First-principles data

With r2SCAN+U, we obtain for monoclinic Cr2 I1 O4 P1 (P21/c, monoclinic) a phonon contribution to the Helmholtz free energy (T = 50 K) of 75 meV/atom, a phonon contribution to the Helmholtz free energy (T = 100 K) of 73 meV/atom, a phonon contribution to the Helmholtz free energy (T = 200 K) of 61 meV/atom, a phonon contribution to the Helmholtz free energy (T = 298 K) of 42 meV/atom, a phonon contribution to the Helmholtz free energy (T = 600 K) of -50 meV/atom and a phonon contribution to the Helmholtz free energy (T = 1000 K) of -225 meV/atom. Calculations on electrons in the conduction band of tetragonal Ag2 Si1 Te4 Zn1 (I-42m, tetragonal) with HSE06+SOC yield a maximum PF/τ at 300 K of 4.6 ×10¹⁰ W/(m K² s), a maximum PF/τ at 600 K of 15 ×10¹⁰ W/(m K² s) and a maximum PF/τ at 900 K of 30 ×10¹⁰ W/(m K² s).